Computed values

Calculations on PbV$_{4}$O$_{9}$ in No. 85 with r2SCAN+U yield a largest altermagnetic splitting of 0.04 eV, a mean altermagnetic splitting of 0.010 eV and a lead of the best altermagnetic order over the best other of 0.0 meV per magnetic atom. With r2SCAN+U, we obtain for MnTiIrO$_{6}$ in No. 14 (remark: the magnetic order is undecided) a largest atomic moment of 2.84 μB, a magnetisation of 0.00 T, a size of the spin polarisation at Fermi level of 8 % and a lead of parallel spins over the best other order of -8 meV per magnetic atom. With r2SCAN, we obtain for Y$_{2}$RuO$_{6}$ in No. 164 a volume of 11.8 Å³/atom. Calculations on Sr$_{4}$BiO$_{7}$ in No. 4 with r2SCAN yield an energy of formation of -2.34 eV/atom. Calculations on Sc$_{4}$C$_{3}$ in No. 166 with HSE06 yield a calculated least direct gap of 0.71 eV. With HSE06, we obtain for SrB6O10 in P21 a net moment of 0.00 μB/atom. With HSE06, we obtain for Na$_{19}$Sm$_{13}$Bi$_{8}$O$_{40}$ in No. 1 (remark: 4f levels left out) a calculated band gap of 1.55 eV. Calculations on V2Fe3RuBeSi in Pmm2 with r2SCAN yield a volume of 11.0 Å³/atom. Calculations on KSiNH$_{4}$F$_{14}$ in No. 1 with r2SCAN yield a bulk modulus of 13 GPa. Calculations on Mg$_{3}$NbO$_{5}$ in No. 1 (no spin) with r2SCAN yield an energy of formation of -2.88 eV/atom. With r2SCAN, we obtain for AlNb$_{2}$O$_{6}$ in No. 136 a bulk modulus of 248 GPa. Calculations on Nb$_{12}$CrGa$_{5}$C$_{6}$ in No. 189 with r2SCAN+DMFT at 600 K with a fixed double counting yield a magnetic ions' share of the states at the poorer edge of the gap by DMFT, taken as 0 if there is no gap or a wide band sets it of 0.00 %.